Computed values

[DFT-HSE06] Ge4Se3S (P-1), Ru on Ge's site, an ordered alloy, on the 2i site with 1 S + 2 Se neighbours at a mean 2.53 Å (remark: a charge may not be stable): zero phonon line (hole capture at charge -1) = 1.11 eV, relaxation energy (hole capture at charge -1) = 0.40 eV, mean phonon energy (hole capture at charge -1) = 17 meV, lower bound on the Huang Rhys factor (hole capture at charge -1) = 24.3, classical barrier to nonradiative capture (hole capture at charge -1) = 0.30 eV, emission peak if radiative (hole capture at charge -1) = 0.70 eV
[LAK ΔSCF on r2SCAN geometries] low-density a-InGaZnO4 (ρ = 5.24 g/cm³), nearest metal to an H on metal at an O vacancy holding one H (charge -1; with two electrons trapped on metals) (remark: not checked against measurements; a learned potential made the glass; without the cell's charged background, about 0.2 eV higher per unit of positive charge; some sites may ionize in a larger cell; most sites are probably less stable than at charge +1): core-level Zn 2p binding-energy shift (relative to its element's mean in the defect-free film, mean over 12 sites where that is Zn) = -0.08 eV, core-level Zn 2p binding-energy shift (relative to its element's mean in the defect-free film, lowest of 12 sites where that is Zn) = -0.59 eV, core-level Zn 2p binding-energy shift (relative to its element's mean in the defect-free film, highest of 12 sites where that is Zn) = 0.54 eV, core-level Zn 2p binding-energy shift (relative to its element's mean in the defect-free film, mean over the 3 sites where it's bonded to 2 O and 1 H) = 0.09 eV, core-level Zn 2p binding-energy shift (relative to its element's mean in the defect-free film, mean over the 9 sites where it's bonded to 3 O and 1 H) = -0.14 eV
[DFT-r2SCAN] Ga vacancy near the interface of SiO2 on polar GaN, 6.0 Å into the GaN from interface 1 (Ga-face (0001) GaN against SiO2), site bonded to 4 N (remark: one site in one model; the defect moves or rebonds away from this site; not converged with the cell's size; an unsure charge correction; the same calculation in HSE06 missed its lab check): effective correlation energy U (charge +3) = 0.94 eV, effective correlation energy U (charge +2) = -0.33 eV
[HSE06-D3(BJ)//r2SCAN+rVV10] OH-covered SiO2 (0001) surface (α-quartz model) with 9.7 silanediol-type hydroxyls per nm², counted as OH, etch step (*O)2Si(OH)2 + HCl(g) + H2O(g) → (*O)2SiCl(OH) + H2O(g) + H2O(g) (HCl replacing OH, with H2O as the proton's relay), simulation cell with a 1.44 nm² cross-section parallel to the surface (remark: not checked against measurements; a proton is already shared or passed in the adsorbed state): co-adsorption energy of both molecules before reaction (negative if bound) = -0.94 eV
[r2SCAN+rVV10//rev-vdW-DF2] step 1,3-cyclohexadiene* → cyclo[CH2CHCHCHCHCH]* + H* on Rh(111) bearing a precoverage of 9.9 F atoms per nm², 1.01 nm² cell, chd: 1,3-cyclohexadiene (remark: the same calculation in rev-vdW-DF2 missed its lab check on clean surfaces' barriers; any barrier to entering the layer is left out; the slab's lower magnetic state isn't used): energy of the transition state relative to the gas-phase reactant = -2.80 eV
[DFT-r2SCAN] 4H-SiC (P63mc), O on C's site next to a vacancy of C, on the hexagonal site of C and the quasi-cubic site of C, net spin 0 μB at charge +2 and 1 μB at charge +1 (remark: this method missed its lab check): transition level above valence band (+2/+1) = 0.86 eV, transition level below conduction band (+2/+1) = 1.75 eV
[r2SCAN+rVV10 on rev-vdW-DF2 geometries] pristine (110) face of RuAl, ordered monolayer of the carboxylic acid C13H10O2 (R-COOH → RCOO* + ½ H2, R = biphenyl-4-yl) (remark: this kind of calculation missed its lab check; r2SCAN+rVV10's magnetism here may be an artefact): packing density with the lowest energy per molecule (out of 3.19 and 3.99) = 3.99 molecules/nm²
[DFT-r2SCAN] interstitial Ag atom in organosilicate glass (SiCOH) with a single methyl group per Si, q = +1 e, Fermi level in mid-gap, arithmetic mean over the global-minimum sites of the cells (remark: not checked against measurements; the glass is a bond-switching model): solution energy (against bulk Ag) = 2.24 eV, solution energy (against a free Ag atom) = -0.63 eV
[HSE06 on r2SCAN geometries] a-GaZnO (Ga:Zn = 1:2), O atom (bonded to 1 Ga and 2 Zn; 3.40 Å from the defect) at interstitial H (charge +1; as a hydroxyl; nearest metals Ga at 2.5 Å, Zn at 2.5 Å, Zn at 2.8 Å, Ga at 3.0 Å and Zn at 3.3 Å) (remark: such values missed their lab check; a learned potential made the glass; includes a lasting rearrangement of the glass): quadrupole coupling C_Q of ¹⁷O = 5.25 MHz
[r2SCAN+rVV10 on rescaled r2SCAN geometries] molybdenum mononitride (#62), V_N–C complex, C with 6 Mo neighbors, incl. vacancy formation, μ_C from diamond, μ_N from pure N (remark: not checked against measurements; the defect's cell may have distorted, which slightly raises its energy): solution energy (without zero-point energy) = 1.12 eV
[DFT-PBEsol] layered hexagonal (held flat) GaN with Zn on 16.7% of the cation sites and Hf on 16.7% of the cation sites, clamped to the wurtzite phase's (0001) plane at -2% biaxial strain, one quasi-random Ga32Zn8Hf8N48 cell (remark: not checked against measurements): lattice constant a = 3.195 Å, lattice constant c = 5.285 Å
[r2SCAN+rVV10] unsupported (101) nanosheet comprising 5 cationic layers of t-Hf0.5Zr0.5O2 (P42/nmc), indexed with a = 3.6 Å, b = 3.6 Å, c = 5.2 Å, Hf and Zr on alternating planes, each surface with 4 added O in peroxide form per 45 Å² (remark: not checked against measurements; it may have no barrier to the lower form; only metastable; the k-mesh can miss a band edge): electron affinity (from the bulk band edge, face with the higher vacuum level) = 3.14 eV
[HSE06 on r2SCAN geometries] GaN (P63mc), Ti on Ga's site at the threading edge (a-type) dislocation, Burgers vector 1/3⟨11-20⟩, line along [0001], glide plane (1-100), core structure: 8 ring, one defect per 10.4 Å of line (remark: the same calculation in r2SCAN missed its lab check in Si; the clean core has a lower form, which was corrected for; the core shifts or is rebuilt, so it depends on the defects' spacing): binding energy to the dislocation (positive if they attract, Fermi level 0.65 eV above the valence band) = 0.89 eV, binding energy to the dislocation (positive if they attract, Fermi level 2.84 eV above the valence band) = 1.83 eV
[RPBE//r2SCAN+rVV10] (110) surface of silicon with every outermost atom terminated by a single fluorine atom, etch step H(g) → H (on the site's own Si), with none of the surface's bonds parted (the first reaction of H• near the Si-Si chain bond of (*Si)(*SiF)2SiF), computational cell spanning 1.25 nm² in the surface plane (remark: not checked against measurements): reaction energy (from the separated reactants to the product) = -0.54 eV
[HSE06 ΔSCF on r2SCAN+rVV10 geometries] bare β-Ga2O3 (010) surface, C atom (in C2H6N; bonded to 3 H and N; one of 2 alike) of reacted SiMe2(NMe2)2 (split into C4H12NSi (on Ga and O) and C2H6N (on Ga)), adsorption density 0.73 nm⁻² (remark: its lab check passed, but had no case like this; the surface is metastable, as it has a lower form; other products may be lower): core-level C 1s binding energy (from the vacuum level of the adsorbate-free surface, calibrated to one measured line) = 291.28 eV
[HSE06 on r2SCAN geometries] a-InGaO (In:Ga = 1:1), O atom (bonded to 2 In and 1 Ga; 3.33 Å from the defect) at an O vacancy holding two H (charge +2; as one H on metal and a hydroxyl; the missing O was bonded to 3 In and 1 Ga; nearest metals In at 2.0 Å, In at 2.2 Å, Ga at 2.4 Å, In at 2.8 Å and In at 3.8 Å) (remark: such values missed their lab check; a learned potential made the glass): quadrupole coupling C_Q of ¹⁷O = 5.05 MHz